First-principles data

hydroxylated α-Al2O3(0001) with 15.3 bridging OH/nm², reaction O-AlMe(OiPr)* + O3 → O-AlMe(OCMe2-OOOH)* (oxidant's insertion; following O-H* + AlMe2(OiPr) → O-AlMe(OiPr)* + CH4; the grafted Al is bonded to one O and one OH of the surface), 1.37 nm² surface cell / ωB97M-V//r2SCAN+rVV10 (remark: not checked against measurements; a barrierless path may exist; a higher saddle may lie on the way; a lower path may exist; a spin crossing wasn't calculated; an electron probably moves on adsorption; its electronic state is in doubt; one determinant describes ozone poorly; the surface has already gained unpaired spins) / activation barrier (from the adsorbed state) 1.29 eV
otherwise clean GaAs(111)A 2×2 surface, reaction Cl* + H* → HCl(g) (recombinative desorption) at two bonded surface atoms (Ga-Cl and As-H), 1.66 nm² surface cell / RPBE//r2SCAN+rVV10 (remark: r2SCAN+rVV10 missed its lab check on barriers) / activation barrier 1.02 eV / reverse barrier (from the adsorbed products) 0.42 eV
H-terminated Si(100)-(2×1) (one H per dimer atom), etch step (*Si)2(*SiH)SnH + H2O2(g) → (*Si)(*SiH)SnH(OH) + *Si(OH) (H2O2 breaking the Sn-Si back bond; Sn in place of the reacting Si atom), 1.18 nm² surface cell / RPBE//r2SCAN+rVV10 (remark: r2SCAN+rVV10 missed its lab check on barriers; a lower path may exist; its electronic state is in doubt; the saddle may be that of another motion) / activation barrier (from the adsorbed state) 1.10 eV / transition-state energy (relative to the separated reactants) 1.22 eV / reverse barrier 4.18 eV / overall barrier (largest rise from any state to a later one) 1.22 eV
(101) surface of α-cristobalite SiO2 with a single-silanol density of 4.9 nm⁻², etch step (*O)2(*S)SiF + H(g) → (*O)2SiHF + *S• (H• breaking the Si-S back bond, from the Si side; S in place of one of the site's O neighbours), 1.63 nm² surface cell / HSE06-D3(BJ)//r2SCAN+rVV10 (remark: this method missed its lab check on barriers; a lower path may exist; semilocal DFT tends to lower or remove radicals' barriers) / activation barrier (from the adsorbed state) 0.45 eV / transition-state energy (relative to the separated reactants) 0.42 eV / reverse barrier 0.13 eV / overall barrier (largest rise from any state to a later one) 0.45 eV
hydroxylated monoclinic HfO2(-111), with 2.3 terminal OH and 2.3 bridging OH per nm², reaction O-H* + VO(OiPr)3 → O-VO(OiPr)2* + iPrOH (first ligand exchange), 1.31 nm² cell / rev-vdW-DF2//r2SCAN+rVV10 (remark: r2SCAN+rVV10 missed its lab check on barriers) / activation barrier (from the adsorbed state) 0.39 eV / transition-state energy (relative to the separated reactants) -1.73 eV
amorphous phase of In2O3, reaction In-O + H2S → In-SH + H-O of one molecule with one In-O bond, attack at the In of one InO5 unit, on a typical 2.1 Å bond whose leaving O is shared by 4 In at 99°, 106° and 126° to it / r2SCAN+rVV10 (remark: barely checked against measurements; a learned potential made the glass; other bonds change too; probably about 0.2 eV too low, to judge by coupled cluster on molecules; the search is unsure in glasses with a metal) / activation barrier (from the molecule's lowest state beside the bond) 0.17 eV
GaN(10-10), with one F on each top Ga and one H on each top N, etch step *NH + HI(g) → I (on 1 Ga) + *NH-H (HI splitting its H-I bond), 0.99 nm² cell / r2SCAN+rVV10 (remark: not checked against measurements) / activation barrier (from the adsorbed state) 1.97 eV / transition-state energy (relative to the separated reactants) 1.49 eV / reverse barrier 0.63 eV / overall barrier (largest rise from any state to a later one) 1.97 eV
β-phase Si3N4(0001) at coverages of 6.0 NH2 nm⁻² and 6.0 NH nm⁻², reaction N-H* + Si3H8 → N-SiH2(SiH3)* + SiH4 (first ligand exchange), 1.50 nm² supercell / r2SCAN+rVV10 (remark: this method missed its lab check on barriers; a higher saddle may lie on the way; the saddle covers only part of the step) / activation barrier (from the adsorbed state) 1.21 eV / transition-state energy (relative to the separated reactants) 0.74 eV / reverse barrier (from the adsorbed products) 1.60 eV / overall barrier (largest rise from any state to a later one, desorption included) 1.21 eV
clean Ge(001)-2×1, reaction AlCl3(g) → AlCl2* + Cl* (dissociative adsorption; the two halves go to the two atoms of one dimer) at whichever two nearby dimer atoms give the lowest path (bare Ge and bare Ge), 2.56 nm² cell / rev-vdW-DF2//r2SCAN+rVV10 (remark: r2SCAN+rVV10 missed its lab check on barriers; the saddle may be that of another motion) / activation barrier (from the adsorbed state) 0.52 eV / transition-state energy (relative to the separated reactants) -1.01 eV / reverse barrier 0.03 eV / overall barrier (largest rise from any state to a later one) 0.52 eV
InAs(110) clean surface, reaction MeOH → OMe* + H* (dissociative adsorption), 1.57 nm² surface cell / HSE06-D3(BJ)//r2SCAN+rVV10 (remark: r2SCAN+rVV10 missed its lab check on barriers) / activation barrier (from the adsorbed state) 1.68 eV / transition-state energy (relative to the separated reactants) 0.81 eV / reverse barrier 0.52 eV
bare W(110), etch step CH3F(g) → CH3 (on 3 W) + F (on 1 W) (CH3F breaking its C-F bond), 1.13 nm² cell / RPBE//r2SCAN+rVV10 (remark: not checked against measurements; its electronic state is in doubt) / activation barrier (from the adsorbed state) 0.74 eV / transition-state energy (relative to the separated reactants) 0.87 eV / reverse barrier 2.73 eV / overall barrier (largest rise from any state to a later one) 0.87 eV
anatase TiO2(001) ALD starting surface with 4.7 terminal hydroxyls (OH) per nm², reaction O-H* + SiH(NMe2)3 → O-SiH(NMe2)2* + HNMe2 (first ligand exchange), 1.28 nm² surface cell / rev-vdW-DF2//r2SCAN+rVV10 (remark: r2SCAN+rVV10 missed its lab check on barriers; a barrierless path may exist; a higher saddle may lie on the way; a lower path may exist; the saddle covers only a later part of the step) / activation barrier (from the start of the path) 0.44 eV / transition-state energy (relative to the separated reactants) -0.63 eV
diamond(001) (2×1), H-covered apart from the site, reaction BH2* → BH* + H* (decomposition of an adsorbed fragment; the group's H moves to a surface C atom that is bonded to its site) at the two atoms of one dimer (C-BH2 and bare C), 1.01 nm² surface cell / RPBE//r2SCAN+rVV10 (remark: r2SCAN+rVV10 missed its lab check on barriers; the surface rearranged as it relaxed) / activation barrier 1.10 eV
H-covered 3C-SiC(001)-2×1, reaction SiH4(g) + H* → SiH3* + H2(g) (exchange with a surface group; the molecule's Si atom gives one of its own H atoms to the leaving group, and takes the surface's) at a surface Si atom, 1.52 nm² cell / RPBE//r2SCAN+rVV10 (remark: not checked against measurements) / activation barrier (from the adsorbed state) 2.26 eV / transition-state energy (relative to the separated reactants) 2.37 eV / reverse barrier (from the adsorbed products) 2.00 eV / overall barrier (largest rise from any state to a later one, desorption included) 2.37 eV
H-covered InN(0001) surface with (2×2) periodicity and N adatoms, reaction NH2(g) + H* → NH3(g) (abstraction by a radical) at a surface N adatom, 1.30 nm² surface cell / r2SCAN+rVV10 (remark: this method missed its lab check on barriers; the surface has already gained unpaired spins) / activation barrier (from the adsorbed state) 0.52 eV / overall barrier (largest rise from any state to a later one, desorption included) 1.35 eV
H-terminated Si(001)-(2×1), reaction GeH3(g) + H* → GeH4(g) (abstraction by a radical) at a surface Ge atom next to Si, 2.36 nm² supercell / HSE06-D3(BJ)//r2SCAN+rVV10 (remark: r2SCAN+rVV10 missed its lab check on barriers; a barrierless path may exist) / activation barrier (from the adsorbed state) 0.03 eV / transition-state energy (relative to the separated reactants) -0.30 eV / reverse barrier (from the adsorbed products) 0.51 eV / overall barrier (largest rise from any state to a later one, desorption included) 0.25 eV
NH2/H-terminated AlN(10-10) (one NH2 per surface Al, one H per surface N), reaction N-AlMeCl* + NH2 → N-AlCl(NH2)* + Me (ligand's substitution by a radical; following N-H* + AlMe2Cl → N-AlMeCl* + CH4; the grafted Al is bonded to one N and one NH2 of the surface), 0.93 nm² supercell / HSE06-D3(BJ)//r2SCAN+rVV10 (remark: not checked against measurements) / activation barrier (from the adsorbed state) 0.97 eV / transition-state energy (relative to the separated reactants) 0.77 eV / reverse barrier (from the adsorbed products) 2.09 eV
LiF surface with (100) orientation, ligand transfer F* + NbCl5 → Cl* + NbFCl4, which hands Cl to a top Li atom (originally bonded to 5 F), 1.18 nm² surface cell / RPBE//r2SCAN+rVV10 (remark: r2SCAN+rVV10 missed its lab check on barriers; a higher saddle may lie on the way; a lower path may exist) / activation barrier (from the adsorbed state) 0.55 eV / transition-state energy (relative to the separated reactants) 0.60 eV / reverse barrier (from the adsorbed products) 0.12 eV / overall barrier (largest rise from any state to a later one, desorption included) 0.60 eV
clean NiO(100) surface, etch step COF2(g) → COF (on 1 Ni and 1 O) + F (on 2 Ni), with the surface's Ni-O parted (COF2 breaking its C-F bond), 1.38 nm² surface cell / rev-vdW-DF2//r2SCAN+rVV10 (remark: not checked against measurements; a higher saddle may lie on the way; a lower path may exist; no Hubbard U; the path starts from an adduct; the saddle covers only a later part of the step; the saddle covers only part of the step; the saddle may be that of another motion) / activation barrier (from the adsorbed state) 0.33 eV / transition-state energy (relative to the separated reactants) -0.52 eV / reverse barrier 0.16 eV
F-terminated m-ZrO2(-111) (18.0 F nm⁻²), ligand transfer F* + AlH(CH3)2 → H* + AlF(CH3)2, which hands H to a top Zr atom (originally bonded to 5 F and 3 O), 1.33 nm² surface cell / RPBE//r2SCAN+rVV10 (remark: r2SCAN+rVV10 missed its lab check on barriers; a higher saddle may lie on the way; a lower path may exist; the saddle may be that of another motion; the starting site has a lower form; the surface is metastable, as it has a lower form) / activation barrier (from the adsorbed state) 0.45 eV / transition-state energy (relative to the separated reactants) -0.12 eV / reverse barrier (from the adsorbed products) 0.18 eV
bare Al(111), etch step CH3Cl(g) → CH3 (on 1 Al) + Cl (on 1 Al) (CH3Cl breaking its C-Cl bond), 1.10 nm² cell / r2SCAN+rVV10 (remark: not checked against measurements) / activation barrier (from the adsorbed state) 0.64 eV / transition-state energy (relative to the separated reactants) 0.38 eV / reverse barrier 2.12 eV / overall barrier (largest rise from any state to a later one) 0.64 eV
AlSb (110) surface, otherwise clean, reaction H* + H* → H2(g) (recombinative desorption) at two bonded surface atoms (Al-H and Sb-H), 1.61 nm² surface cell / r2SCAN+rVV10 (remark: this method missed its lab check on barriers) / activation barrier 0.97 eV / reverse barrier (from the adsorbed products) 0.96 eV
clean rutile-type SnO2(110), etch step NF3(g) → 2 F (each on 1 Sn) + NF (on 1 O) (NF3 breaking its N-F bond), 1.29 nm² surface cell / HSE06-D3(BJ)//r2SCAN+rVV10 (remark: not checked against measurements; sensitive to the slab's thickness) / activation barrier (from the adsorbed state) 0.31 eV / transition-state energy (relative to the separated reactants) 0.03 eV / reverse barrier 3.53 eV / overall barrier (largest rise from any state to a later one) 0.31 eV
H/Ge(001)-(2×1), H-covered everywhere but the reaction site, reaction Si3H8(g) → Si2H5* + SiH3* (dissociative adsorption; Si2H5 goes to the Ge atom and SiH3 to the Sn atom) at neighbouring atoms of two dimers in one row (bare Ge and bare Sn), 2.56 nm² surface cell / rev-vdW-DF2//r2SCAN+rVV10 (remark: r2SCAN+rVV10 missed its lab check on barriers; a lower path may exist) / activation barrier (from the adsorbed state) 0.59 eV / transition-state energy (relative to the separated reactants) 0.03 eV / reverse barrier 1.60 eV / overall barrier (largest rise from any state to a later one) 0.59 eV